When an In dangling bond (back-bonded to two As and one O) near the Al$_2$O$_3$/In-terminated InAs(001) interface (0.7 Å into the InAs from interface 2, the lower cation-terminated (001) face of InAs against Al2O3, total charge +1, reaction: In-H → bare In + H in a nearby bond) is calculated with HSE06 hybrid DFT (remark: one path at one site in one model; the atom ends bonded to another, not bare; may include a change elsewhere in the stack; not checked against measurements), the reverse reaction barrier is 1.08 eV. When a zirconium substitutional on tantalum (Zr$_{\mathrm{Ta}}$) in Ta$_2$AlC (P6$_3$/mmc, no. 194) is calculated with RPBE on r²SCAN geometries (remark: not checked against measurements), the dissolution energy of Zr with elemental bulk Zr and Ta as reference states is -0.40 eV. When Sb$_2$Te$_3$ (diantimony tritelluride) (R$\bar{3}$m, no. 166) (tetradymite structure, in tension along [2-1-10], other stresses relaxed) is calculated with r²SCAN+rVV10, the gap between the layers (at 0% tensile strain) is 2.976 Å, the gap between the layers (at 1% tensile strain) is 2.965 Å, the gap between the layers (at 2.5% tensile strain) is 2.937 Å and the gap between the layers (at 5% tensile strain) is 2.875 Å. We ran HSE06 (partly with r²SCAN force constants) + T-matrix and Boltzmann transport on Cd on Ga's site in beta-Ga2O3 (C2/m) (octahedral Ga site, charge -1, no free-carrier scattering, 1e20 defects/cm³) (remark: the same calculation in r2SCAN missed its lab check on dopants that give free carriers) and found that its mean inverse phonon lifetime at 1.5 THz from the defect mass difference alone is 0.19 ns⁻¹, its mean inverse phonon lifetime at 2 THz from the defect mass difference alone is 0.82 ns⁻¹, its mean inverse phonon lifetime at 3 THz from the defect mass difference alone is 7.8 ns⁻¹, its mean inverse phonon lifetime at 4 THz from the defect mass difference alone is 24 ns⁻¹ and its mean inverse phonon lifetime at 6 THz from the defect mass difference alone is 13 ns⁻¹. When a calcium substitutional on indium (Ca$_{\mathrm{In}}$) in ZnInGaO$_4$ (IGZO) (R3m, no. 160) is calculated with r2SCAN meta-GGA, the Ca–O nearest-neighbour bond length for charge +1 is 2.29 angstrom and the Δr(Ca) from the lattice site, q = +1 is 0.07 angstrom. When an O atom (bonded to 1 In and 3 Zn; 3.65 Å from the defect) at an O vacancy (charge +2; the missing O was bonded to 2 In and 2 Zn; nearest metals Zn at 2.3 Å, Zn at 2.3 Å, In at 2.7 Å, In at 3.0 Å and Zn at 3.0 Å) in amorphous indium-zinc oxide (1:2 In:Zn) is calculated with r2SCAN meta-GGA (remark: not checked against measurements; a learned potential made the glass; without the cell's charged background, about 0.2 eV higher per unit of positive charge; with the core hole its sign may differ), the initial-state chemical shift of the O 1s binding energy from its mean in the defect-free film is -0.07 eV and the change in the atom's initial-state O 1s binding energy on introducing the defect is 0.15 eV. We ran r2SCAN meta-GGA on an excess boron atom in a-Ti$_{35}$Al$_{15}$N$_{50}$ (mean over cells, without zero-point energy) (remark: not checked against measurements; the glass itself settled at a saddle, which makes this unsure; a cell of the glass isn't fully settled; the settled glass's own saddles weren't calculated, which makes the barrier unsure; for H in metallic glasses such barriers are mostly above the measured ones; a learned potential made the glass) and found that its apparent activation energy of permeation per atom, α-rhombohedral B reference is 2.53 eV. When a bilayer of HfSSe (Se-Hf-S from the bottom) on HfSSe (S-Hf-Se from the bottom) in AbC CbA stacking (sites lettered from the bottom, anions in capitals) is calculated with r²SCAN+rVV10 (remark: not checked against measurements), the stacking energy with respect to AbC AcB is 67.39 meV per unit cell and the interlayer separation measured between the facing planes of atoms is 3.749 angstrom. We ran r²SCAN ΔSCF on HSE06 geometries on a Ga atom (bonded to 1 O at 1.91 Å and 3 N at 1.93 to 1.97 Å; 3.5 Å from the defect's centre; 0.9 Å into the Al0.25Ga0.75N from the interface at the Ga face (0001) of Al0.25Ga0.75N) at interstitial H (charge +1; 0.7 Å into the amorphous Al2O3 from the interface at the Ga face (0001) of Al0.25Ga0.75N) in a stack of Al$_2$O$_3$ on (0001)-oriented Al$_{0.25}$Ga$_{0.75}$N (remark: atoms' shifts narrowly missed their lab check; one small model of the interface; the glass has partly ordered; a bond of the stack has broken) and found that its Ga 2p binding energy shift with respect to the same atom without the defect is 0.39 eV. When Y/H co-substituted polar orthorhombic Hf$_{0.5}$Zr$_{0.5}$O$_2$, Y at 6.25% of the cation sublattice and H at 3.12% of the anion sublattice (stress-free, one quasi-random Hf15Zr15Y2O62H2 cell) is calculated with r²SCAN+rVV10, the volume per cation is 33.76 Å^3 and the mean anion polar displacement (fluorite reference) is 0.279 angstrom. When the gallium–phosphorus complex (Ga$_{\mathrm{i}}$–P$_{\mathrm{N}}$) in wurtzite gallium mononitride (P6$_3$mc, no. 186) (net spin 1 μB at charge +2 and 0 μB at charge +1) is calculated with DD-r²SCAN (remark: one charge is never the lowest (negative U); such values missed their lab check), the vertical emission energy for radiative capture of an electron by the defect in charge state +2 is 0.72 eV, the vertical excitation energy from the defect level to the CBM, initial charge state +1 is 2.48 eV, the vertical photoluminescence energy for hole capture at charge +1 is 1.21 eV and the vertical hole photoionization energy of the defect in charge state +2 is 2.98 eV. When sodium diffusing by the vacancy mechanism in HfB$_2$ (hafnium diboride) (P6/mmm, no. 191) (on Hf's site, paired with a vacancy of Hf) is calculated with r2SCAN meta-GGA, the net Bader charge of the Na atom in the transition state is 0.77 e, the magnetic moment of Na at the transition state is 0 Bohr magnetons, the relaxation volume at the saddle point is 3.4 Å^3, the shortest Na-B interatomic distance at the saddle point is 2.41 angstrom and the shortest Na-Hf interatomic distance at the saddle point is 2.51 angstrom. When the recoil ejection of SiH from the surface of hydrogen-terminated silicon (111) surface with one H on each topmost atom (kick 50° from the outward normal at a random open azimuth to the group SiH as a whole, which has 3 Si-Si bonds to the surface and whose Si lies 1.50 Å below the highest atom, 1.15 nm² cell at 0 K) is calculated with HSE06 on r²SCAN geometries (remark: the same calculation in r2SCAN missed its lab check on differences between elements' cohesive energies), the neutral SiH removal energy at frozen geometry is 7.10 eV. We ran DD-r²SCAN on a nickel substitutional on tin (Ni$_{\mathrm{Sn}}$) in rutile tin(IV) oxide (P4$_2$/mnm, no. 136) (net spin 0 μB at charge 0 and 1 μB at charge -1, in a metastable form at charge -1) (remark: a lower electronic state was found; such values missed their lab check) and found that its vertical emission energy for radiative capture of an electron by the defect in charge state 0 is 1.47 eV, its vertical excitation energy from the defect level to the CBM, initial charge state -1 is 3.41 eV, its vertical photoluminescence energy for hole capture at charge -1 is 0.57 eV and its vertical hole photoionization energy of the defect in charge state 0 is 2.52 eV. When the reaction SiH2Cl2 → SiH2Cl* + Cl* (dissociative adsorption) on adsorbate-free anatase TiO$_2$(101) (1.16 nm² cell) is calculated with HSE06-D3(BJ)//r²SCAN+rVV10 (remark: not checked against measurements; other bonds change too), the final-state energy referenced to the separated reactants is -1.55 eV. We ran rev-vdW-DF2//r²SCAN+rVV10 on the etch step (*N)2SiF2 + HCl(g) → (*N)SiClF2 + *NH (HCl breaking the Si-N back bond; once the site has reacted with 1 HF) on NH$_2$/NH-terminated β-Si$_3$N$_4$(10$\bar{1}$0) (4.5 NH$_2$/nm², 4.5 NH/nm²) (1.32 nm² cell) (remark: not checked against measurements; other bonds change too) and found that its reaction energy from separated reactants to product at the most favorable site found is -0.56 eV. We ran DFT-LDA on SrTiO$_3$ in the perovskite structure with 6 Nd and 6 Al substituting for Sr and Ti, respectively, per 8 f.u. (one quasi-random cell, stress-free) (remark: not checked against measurements) and found that its E − 0.25 E(perovskite SrTiO$_3$) − 0.75 E(perovskite NdAlO$_3$) is 56.8 meV per formula unit. We ran rev-vdW-DF2 on CH$_2$CHCHCH$_2$-precovered Mo(110) (1.8 CH$_2$CHCHCH$_2$ per nm²) with adsorbed H$_2$ (1.12 nm² cell) (remark: this method missed its lab check on clean surfaces; the layer has a lower arrangement that the search missed) and found that its adsorption energy (negative values indicate binding) is -0.49 eV. We ran r2SCAN meta-GGA on an O atom (bonded to 3 In and 1 Ga; 3.72 Å from the defect) at interstitial H (charge -1; as H on metal; nearest metals In at 1.8 Å, In at 2.2 Å, Zn at 2.8 Å, In at 3.2 Å and Ga at 3.4 Å) in amorphous phase of In-Ga-Zn-O with 3:2:1 cation stoichiometry (remark: not checked against measurements; a learned potential made the glass; usually not the lowest form at this charge; without the cell's charged background, about 0.2 eV higher per unit of positive charge; with the core hole its sign may differ) and found that its initial-state chemical shift of the O 1s binding energy from its mean in the defect-free film is -0.32 eV and its change in the atom's initial-state O 1s binding energy on introducing the defect is -0.24 eV. We ran rev-vdW-DF2 on the reaction NiCp2* → Ni(Cp)* + (Cp)* on Ni/Si-terminated NiSi(111) precovered with 5.2 Cl per nm² (1.54 nm² cell) (remark: this method missed its lab check on clean surfaces' barriers; the layer rearranges into a higher form than its reference, and a lower one may exist; the search may have missed a lower arrangement of the layer; any barrier to entering the layer is left out; DFT didn't follow the whole path) and found that its energy of the activated complex relative to the reactant in the gas phase is 0.25 eV. We ran PBEsol + harmonic transition-state theory on rescaled r²SCAN geometries and vibrations on interstitial sulfur (S$_{\mathrm{i}}$) diffusion in Ni$_3$Si (trinickel silicide) (Pm$\bar{3}$m, no. 221) (under 1 bar each of H2S and H2, as if the solution stayed dilute and no compound formed) (remark: not checked against measurements; the small cell strains the interstitial, raising its energy; the small cell strains the saddle, raising its energy; one hop wasn't confirmed by a DFT saddle, so a barrier may be higher) and found that its common logarithm of the permeability coefficient in atoms per metre per second at 100 °C is -41.1, its common logarithm of the permeability coefficient in atoms per metre per second at 400 °C is -13.9 and its common logarithm of the permeability coefficient in atoms per metre per second at 800 °C is -1.2. We ran LC-ωPBE-D3(BJ)/SMD//B3LYP-D4 on the aqueous cleavage of the Ti-N bond of Ti(OH)3-NHTi(OH)3 (a cluster model of the oxidised surface of a nitride of Ti) by two HF (3 further explicit waters, etchant at 1 mol/L, its parts already together, a path on which the metal first binds the new group) (remark: this method missed its lab check; includes the metal's uptake of water; the metal may hold too few waters; forms with a further bridge, which can be much lower, were left out) and found that its G$_{rel}$ of the reactant complex (RC) at 25 °C, with the infinitely separated reactants set to zero is -50.4 kJ mol⁻¹, its Gibbs free energy of TS2 (Ti–F bond formation) relative to the separated reactants at 25 °C is -60.2 kJ mol⁻¹ and its free energy at 25 °C of the third activated complex (cleavage of the Ti-N bond) with the separated reactants taken as zero is -61.6 kJ mol⁻¹. We ran r2SCAN meta-GGA on a Ga atom (bonded to 4 O; to 5 O without the defect; 2.44 Å from the defect) at an O vacancy holding one H (charge -1; as H on metal; the missing O was bonded to 1 In and 2 Ga; nearest metals Ga at 1.8 Å, In at 2.1 Å, Ga at 2.4 Å, In at 3.0 Å and Ga at 3.6 Å) in amorphous indium-gallium oxide (1:2 In:Ga) (remark: such values missed their lab check; a learned potential made the glass; it may ionize in a larger cell; metals trap two of the electrons, and in HSE06 such forms are almost never as stable as charge +1) and found that its C_Q (e²qQ/h) of ⁷¹Ga is 21.0 MHz and its asymmetry parameter of the nuclear quadrupole interaction is 0.22. When atomic Cl adsorbed on Al/Co-terminated CoAl(110) precovered with 6.6 H per nm² (0.91 nm² cell) is calculated with optB88-vdW//rev-vdW-DF2 (remark: the same calculation in rev-vdW-DF2 missed its lab check on clean surfaces), the adsorption energy (negative values indicate binding) is -3.57 eV and the coverage-induced change in adsorption energy from the clean surface (positive if weaker) is 0.18 eV. We ran r2SCAN meta-GGA on an O atom (bonded to 2 In and 1 Zn; to 3 In and 1 Zn without the defect; 2.15 Å from the defect) at an O vacancy (charge +2; the missing O was bonded to 2 In and 1 Zn; nearest metals Zn at 2.1 Å, In at 2.5 Å, In at 2.5 Å, Zn at 2.6 Å and In at 3.4 Å) in amorphous indium-zinc oxide (5:1 In:Zn) (remark: such values missed their lab check; a learned potential made the glass; the sign means little, as η is near 1) and found that its ¹⁷O quadrupole coupling C_Q (eQV_zz/h) is -3.41 MHz and its asymmetry parameter of the nuclear quadrupole interaction is 0.93. We ran r2SCAN meta-GGA on an H atom (neighbours Zn at 1.74 Å (which has 3 O), In at 2.04 Å (4 O); nearest O at 2.87 and 2.98 Å; H at 2.18 Å) at an O vacancy holding two H (charge +2; as one H on metal and a hydroxyl; the missing O was bonded to 1 In and 2 Zn; nearest metals Zn at 1.7 Å, In at 2.1 Å, Zn at 2.5 Å, In at 3.4 Å and In at 3.5 Å) in amorphous indium-zinc oxide (2:1 In:Zn) (remark: such values missed their lab check, which had only other elements; a learned potential made the glass) and found that its electric quadrupole coupling constant C_Q of the ²H nucleus is 0.056 MHz and its asymmetry parameter of the nuclear quadrupole interaction is 0.06. We ran LAK with a full core hole on r²SCAN geometries on an O atom (neighbours Ga at 1.80 Å (which has 4 O), Ga at 1.94 Å (4 O), Zn at 1.97 Å (5 O)) in amorphous phase of In-Ga-Zn-O with 1:4:1 cation stoichiometry (defect-free, quenched sample 2, 1 eV broadening, energy scale calibrated to ZnO's measured peak) (remark: not checked against measurements; a learned potential made the glass) and found that its maximum cross-section σ$_{max}$ of the 1st of 3 O K-edge absorption peaks is 1.01 Mb, its oxygen K-edge photoabsorption cross section at peak 2 of 3 is 0.85 Mb and its O K-edge absorption cross section at the 3rd of 3 peaks is 0.41 Mb. When one impact of a neutral 15 eV Ar atom on rearranged form of amorphous Al2O3 with F (incident along the normal, on a line that passes 1.32 Å from F 0.7 Å above the top and 1.45 Å from Al 0.5 Å below the top, slab at 0 K, depths below the host's highest atom, negative above it) is calculated with r²SCAN molecular dynamics (remark: one trajectory, not a mean; a learned potential made the glass), the increase in potential energy at t = 47 fs is 5.46 eV, the increase in potential energy at t = 59.9 fs is 8.00 eV, the increase in potential energy at t = 100.2 fs is 7.86 eV, the increase in potential energy at t = 136.2 fs is 5.70 eV, the increase in potential energy at t = 154.2 fs is 6.15 eV and the increase in potential energy at t = 190.2 fs is 5.00 eV. We ran r²SCAN+rVV10 on the reaction N-AlEt2* + NH2 → N-AlEt(CH2CH2)* + NH3 (hydrogen abstraction by a radical; following N-H* + AlEt3 → N-AlEt2* + C2H6; the grafted Al is bonded to one N and one NH2 of the surface) on AlN(10-10), with one NH2 on each top Al and one H on each top N (0.93 nm² cell) (remark: charges from the smooth valence density) and found that its net charge on the reacting C atom from Bader analysis of the transition state is -0.04 e, its net charge on the reacting H atom from Bader analysis of the transition state is 0.18 e and its net charge on the reacting N atom from Bader analysis of the transition state is -0.97 e. We ran optB86b-vdW on a bilayer of GaSe-type GaInS2 (S-In-Ga-S from the bottom) on HfSe2 sliding from AbC AccA to AbC BaaB stacking (sites lettered from the bottom, anions in capitals, strained to a common lattice) (remark: not checked against measurements; sensitive to the choice of valence shells) and found that its interlayer binding energy (in AbC AccA stacking) is 20.71 meV/Å², its sliding energy barrier per cell from AbC AccA stacking is 20.84 meV per unit cell, its sliding barrier normalized by interface area, starting from AbC AccA stacking is 1.733 meV/Å², its sliding energy barrier per cell from AbC BaaB stacking is 8.09 meV per unit cell and its peak τ along the sliding path out of AbC AccA stacking is 355 MPa. When an O atom (neighbours Zn at 1.95 Å (which has 4 O), Zn at 1.97 Å (4 O), In at 2.09 Å (6 O), In at 2.47 Å (5 O); 2.95 Å from the defect) at an O vacancy holding one H (charge +1; as H on metal; the missing O was bonded to 1 In and 2 Zn; nearest metals Zn at 1.7 Å, Zn at 1.9 Å, In at 2.2 Å, Zn at 3.3 Å and Zn at 3.5 Å) in amorphous indium-zinc oxide (1:1 In:Zn) is calculated with LAK on r²SCAN geometries (remark: such values missed their lab check; a learned potential made the glass; the sign means little, as η is near 1), the ¹⁷O quadrupole coupling C_Q (eQV_zz/h) is 2.18 MHz and the asymmetry parameter of the nuclear quadrupole interaction is 0.72. When the gas-phase ion-pair formation e⁻ + Ni(vtms)(CO)3 → Ni(vtms)(CO)2⁻ + CO⁺ + e⁻ (vtms: vinyltrimethylsilane) is calculated with B2GP-PLYP-D3(BJ)//ωB97X-D3(BJ) (remark: not checked against measurements; the double hybrid and the other functionals disagree), the thermochemical threshold at 0 K is 14.99 eV.